Calculated properties

Calculations on gaseous Ga(O2CH)2 (name: bis(formato)gallium) with G0W0@ωB97X-D3(BJ)//ωB97X-D3(BJ) (remark: not checked against measurements) yield a vertical ionization energy from occupied level 13 (counted from the HOMO, degenerate levels as one) of 17.5 eV, a vertical ionization energy from occupied level 14 (counted from the HOMO, degenerate levels as one) of 20.7 eV, a vertical ionization energy from occupied level 15 (counted from the HOMO, degenerate levels as one) of 21.2 eV, a vertical ionization energy from occupied level 16 (counted from the HOMO, degenerate levels as one) of 27.1 eV, a vertical ionization energy from occupied level 17 (counted from the HOMO, degenerate levels as one) of 31.1 eV and a vertical ionization energy from occupied level 18 (counted from the HOMO, degenerate levels as one) of 34.2 eV.
With r2SCAN+rVV10, we obtain for a C atom (in C3CoNO4; bonded to O and Co, and to Ir of the surface) of reacted Co(CO)3(NO) (split into C2CoNO3 (on Ir) and CO (on Ir and O)) on Ir(111)-(2×2)-O (θ = 1/4, fcc sites) (coverage 0.98 per nm²) (remark: other products may be lower) a length of the C–O bond of 1.17 angstrom, a length of the C–Co bond of 1.98 angstrom, a C(adsorbate)-Ir(surface) bond distance of 1.96 angstrom and a height above the topmost non-hydrogen atom of the adsorbate-free surface of 0.9 angstrom.
Calculations on a Zn atom (bonded to 4 O; 3.67 Å from the defect) at an O vacancy holding one H (charge +1; as H on metal; the missing O was bonded to 1 In and 2 Zn; nearest metals Zn at 1.9 Å, In at 1.9 Å, Zn at 2.4 Å, In at 3.4 Å and In at 3.5 Å) in amorphous In-Zn oxide (In:Zn = 2:1) with HSE06 on r2SCAN geometries (remark: such values missed their lab check; a learned potential made the glass) yield a QCC C_Q for Zn-67 of 17.9 MHz.
Calculations on S on N's site next to a vacancy of Ga in wurtzite GaN (P63mc) (charge 0, spin 1, about C1 symmetry, nucleus: Ga with 4 N at 1.92 to 1.95 Å, 1.94 Å from the atom with the most spin) with DD-PBE0 on HSE06 geometries yield a ⁶⁹Ga nuclear quadrupole coupling eQV_zz/h of 12.3 MHz and a site spin magnetisation (Voronoi-cell integration) of -0.003 electrons.
With r²SCAN, we obtain for an In atom (bonded to 5 O; 3.56 Å from the defect) at an O vacancy (charge 0; the missing O was bonded to 1 In and 2 Ga; nearest metals Ga at 1.5 Å, In at 1.8 Å, Ga at 2.3 Å, Ga at 3.2 Å and Ga at 3.4 Å) in amorphous indium-gallium oxide (1:5 In:Ga) (remark: not checked against measurements; a learned potential made the glass; with the core hole its sign may differ) an initial-state In 1s core-level binding energy shift relative to the In average in the defect-free film of 0.16 eV and an In 1s binding energy shift without final-state effects, relative to the same atom in the absence of the defect of -0.25 eV.
Calculations on the surface reaction H2O* + Cl* → HCl* + OH* on the Al-terminated Ni2Al3(10-11) surface with r2SCAN+rVV10//rev-vdW-DF2 (remark: not checked against measurements) yield an energy change of the surface reaction, each species adsorbed on its own of 0.79 eV.
Calculations on the elementary step HCHO* → HCO* + H* over Mo(110) in the presence of 1.7 adsorbed PhEt molecules per nm² (1.75 nm² cell, PhEt: ethylbenzene) with harmonic transition-state theory on optB88-vdW//rev-vdW-DF2 (remark: the same calculation in rev-vdW-DF2 missed its lab check on clean surfaces' barriers; the search may have missed a lower arrangement of the layer) yield a log10 of the forward rate constant in s⁻¹ at 200 °C of 9.8, a log10 of the forward rate constant in s⁻¹ at 300 °C of 10.4, a log10 of the forward rate constant in s⁻¹ at 400 °C of 10.8 and a common logarithm of the rate constant of the back reaction in s⁻¹ per site, at 300 °C and unit coverages of 5.2.
Calculations on a freestanding 1.86-nm-thick (101)-oriented thin film of Ru2Al3 (I4/mmm) (31 atomic layers, both faces Al-terminated and cut 0.58 Å above the next Al layer) with RPBE on rescaled r2SCAN geometries (remark: this method missed its lab check on elements' work functions) yield a work function Φ of 3.92 eV.
With r2SCAN ΔSCF, we obtain for a pair made of a vacancy on the O sublattice and a Li dopant on a Ga site in β-Ga2O3 (charge 0, on the O site with 3 Ga at 1.84 to 1.94 Å and the Ga site with 4 O at 1.84 to 1.87 Å, atom: Li with 3 O at 1.79 to 1.82 Å, part of the defect) (remark: such values missed their lab check, which had only other elements) a Li 1s core-level binding energy shift relative to substitutional Li on the Ga site in charge state -2 of 0.37 eV, a Li 1s BE shift due to initial-state effects, relative to the Li-on-Ga defect at q = -2 of 0.48 eV and a final-state contribution to the Li 1s core-level shift relative to Li on the Ga site in charge state -2 of -0.11 eV.
With HISS, we obtain for a C dopant on an O site in cassiterite (SnO2) (net spin 1 μB at charge +3 and 0 μB at charge +2) (remark: it has rearranged away from the named sites; the same atoms are lower as another defect; a lower electronic state was found; one vibration describes it poorly; such values missed their lab check) an electron–phonon coupling strength (Huang–Rhys factor) in charge state +3, from the geometry of charge state +2 of 46, an energy of the effective phonon mode at charge +3, 1D configuration coordinate for the +3/+2 transition of 52 meV, an electron–phonon coupling strength (Huang–Rhys factor) in charge state +2, from the geometry of charge state +3 of 74 and an energy of the effective phonon mode at charge +2, 1D configuration coordinate for the +3/+2 transition of 23 meV.
Calculations on a Hg dopant on a Si site in beta-Si3N4 (P63/m) (charge +1, spin 3/2, about C1 symmetry, nucleus: Si with 4 N at 1.71 to 1.74 Å, 3.66 Å from the atom with the most spin) with PBEsol on HSE06 geometries (remark: the ground state is unsure) yield a site spin magnetisation (Voronoi-cell integration) of 0.007 electrons.
Calculations on an Ir dopant on a Ge site in rutile GeO2 (in its lowest form at each charge) with DD-r2SCAN (remark: the supercell may bias an open shell's anisotropy; not checked against measurements) yield a sensitivity of the defect formation energy to biaxial tensile strain in the (001) plane, charge state +1, electron chemical potential at the VBM of -37 meV/% and a first derivative of the defect formation energy with respect to tensile strain, [100] uniaxial stress, q = +1, Fermi level pinned at the top of the valence band of -10 meV/%.
With CCSD(T)//ωB97X-D3(BJ), we obtain for the gas-phase dissociation Ta(NtBu)Cl → TaCl + NtBu (remark: not checked against measurements; includes a large, rough spin-orbit shift; a ground state's spin is unsure) a BDE at 0 K of 6.05 eV.
With BEEF-vdW on rev-vdW-DF2 geometries, we obtain for an ordered monolayer of the thiol C18H38S (R-SH → RS* + ½ H2, R = octadecyl) on pristine Ta(110) (remark: this kind of calculation missed its lab check) an energetically most favorable coverage on a per-molecule basis (out of 3.72, 4.35 and 5.21) of 4.35 molecules/nm².
With r2SCAN+rVV10, we obtain for a single Zr adatom on θ-TaN(0001), with a full layer of NH in the places of the next N (remark: this method missed its lab check on metal adatoms; it has partly or wholly broken a bond of the surface; the program warned about an electronic state; the slab's magnetism may be an artefact; an idealized termination) an adsorption energy referenced to the isolated gas-phase atom (negative if bound) of -7.434 eV.
Calculations on the band of the antisymmetric Hf-O stretch of O bonded to three Hf and Si (one mode per cell) at the reacting site after the step O-H* + SiH3(NSi2H6) → O-SiH3* + disilazane on hydroxylated monoclinic HfO2(-111) with terminal and bridging OH densities of 2.3 and 2.3 nm⁻² respectively (1.3 nm² cell) with rev-vdW-DF2 (remark: such values missed their lab check in r2SCAN+rVV10; the product may have lower forms; less sure, as it couples to atoms that were held) yield a ν̃_harm of 475 1/cm.
With rev-vdW-DF2, we obtain for adsorbed H2 on Ru(0001) bearing 1.9 preadsorbed 1,1,1,5,5,5-hexafluoroacetylacetonate (hfac) groups per nm² (1.59 nm² cell, hfac: hexafluoroacetylacetonate) a net charge of the adsorbed species by Bader analysis of 0.02 e, a Δφ on adsorption of -0.05 eV and a maximum harmonic vibrational wavenumber of the adsorbate of 2577 1/cm.
Calculations on the entrance-channel complex for gas-phase formation of Sn(SiCl3)Cl from SnCl2 and SiCl2 by insertion (singlet) with ωB97M-V//ωB97X-D3(BJ) (remark: not checked against measurements) yield an enthalpy relative to the separated reactants at 298 K of -70.5 kJ/mol.
With r2SCAN+rVV10//rev-vdW-DF2, we obtain for dissociation of adsorbed HI into H and I on the mixed Ni/Si-terminated (111) surface of NiSi at a precoverage of 6.0 I per nm² (1.16 nm² cell) (remark: the same calculation in rev-vdW-DF2 missed its lab check on clean surfaces' barriers; the surface itself rearranges; the layer rearranges into a higher form than its reference, and a lower one may exist) an activation energy of the reverse reaction from the separately adsorbed products of 1.18 eV.
Calculations on the gas-phase dissociative ionization e⁻ + SiMe3(hfac) → SiMe3 + hfac⁺ (rearranged) + 2 e⁻ (hfac: hexafluoroacetylacetonato) with B2GP-PLYP-D3(BJ)//ωB97X-D3(BJ) (remark: not checked against measurements) yield a 0 K thermochemical threshold energy of 14.72 eV.
With harmonic transition-state theory on rev-vdW-DF2, we obtain for the reaction AlCl2* → AlCl* + Cl* on Al/Co-terminated CoAl(110) precovered with 5.5 P per nm² (0.91 nm² cell) (remark: this method missed its lab check on clean surfaces' barriers; the program warned about an electronic state; the saddle has no imaginary mode on a rigid slab; the surface itself rearranges) a log10 of the forward rate constant in s⁻¹ at 200 °C of 1.7, a log10 of the forward rate constant in s⁻¹ at 300 °C of 3.5 and a log10 of the forward rate constant in s⁻¹ at 400 °C of 4.8.
With RPBE on r2SCAN geometries, we obtain for amorphous Ni50Ta50 with one added P atom (relaxed from the largest voids, mean over sites) (remark: the same calculation in r2SCAN missed its lab check; a learned potential made the glass; single hops understate the barrier to diffusion) a minimum migration energy for one hop of 1.12 eV.
Calculations on a pair made of an interstitial Cu atom and a Mg dopant on a Si site in alpha-quartz SiO2 (P3221) (charge +2, spin 3/2, about C1 symmetry, nucleus: Cu with 3 O at 1.85 to 1.94 Å, part of the defect, 3.95 Å from the atom with the most spin) with r2SCAN on HSE06 geometries (remark: transition-metal guests' couplings missed their lab check; the orbital term is left out, and may be large) yield a ⁶³Cu anisotropic hyperfine constant b (A∥ = a + 2b) of -82.1 MHz.
Calculations on a pair made of the O self-interstitial and an Al dopant on a La site in hexagonal La2O3 (P-3m1) (charge +1, spin 1/2, about C1 symmetry, nucleus: O with 4 La at 2.36 to 2.41 Å and 1 O at 2.71 Å, 2.71 Å from the atom with the most spin) with DD-PBE0 on HSE06 geometries yield a ¹⁷O Fermi contact term of -6.34 MHz, an electron–nuclear dipolar coupling constant T for ¹⁷O (A∥ = A_iso + 2T) of -6.14 MHz, a ¹⁷O CQ of -0.36 MHz and a site spin magnetisation (Voronoi-cell integration) of 0.034 electrons.